Computed values

Compound	Space group	System	Theory	Result	experiment
orthorhombic RbReCl4	Cmcm, #63	-	r2SCAN+rVV10	enthalpy of formation -1.41 eV per atom	-
LiBO2	R-3m	-	r²SCAN	ρ_calc 3.39 g/cm3; ΔE vs. competing phases 768 meV per atom; crystal binding energy relative to isolated atoms 5.16 eV per atom	LiBO2 (phase not stated): density 2.18 g/cm³ (298 K, monoclinic)
hexagonal V3MoN4	P6_3/mmc, #194	-	PBE	incompressibility 338 GPa	-
triclinic AgRe2O8	P-1, #2	-	r²SCAN	ρ_calc 5.21 g/cm3; crystal binding energy relative to isolated atoms 5.11 eV per atom	-
triclinic BeNi2F9	P1, #1	-	r2SCAN+U	ρ_calc 3.90 g/cm3	-
cubic Na2SiH6	Fm-3m, #225	-	HSE06	calculated minimum direct energy gap 3.02 eV	-
cubic Ca2Pb	Fm-3m, #225	temperature: 300, doping: 20	r²SCAN	electron conductivity effective mass m*_c (n = 10²⁰ cm⁻³, T = 300 K) 0.50 mₑ; complexity factor (n-type, 10²⁰ carriers/cm³, 300 K) 2.5; best-axis power factor S²σ at optimal electron doping at 300 K for a relaxation time of 10 fs 7.5 μW/(cm K²); conductivity effective mass at a hole concentration of 10²⁰ cm⁻³ and 300 K 1.00 mₑ; p-type Fermi surface complexity factor N_v*K* at 10²⁰ cm⁻³ and 300 K 4.5; maximum p-type power factor along the best axis at 300 K (τ = 10 fs) 19.2 μW/(cm K²)	-
tetragonal KAgHgI4	I-4, #82	-	r2SCAN+rVV10	enthalpy of formation -0.62 eV per atom	-